Computed values

Task: estimate the PBEsol result for MgCd₃Zn₂S₆ [C2, monoclinic].
Answer: mean electron effective mass 0.16 electron masses

Q: What does optB88-vdW give for a two-dimensional structure of Sb₂Se₂Te [R3m, rhombohedral] (1-layer slab)?
A: The computed band gap is 0.88 eV.

Task: estimate the PW91 result for a (100) slab of ThCr2Si2-type BaPd₂As₂ (4.5 Å thick film) (remark: doubtful: it includes the strain energy of another functional's geometry).
Answer: surface energy 0.66 J/m²

Q: What does PBE give for a (112̄0) slab of BeZnSe₂ [P3m1, trigonal] (3.9 Å thick film)?
A: The surface energy is 0.20 J/m².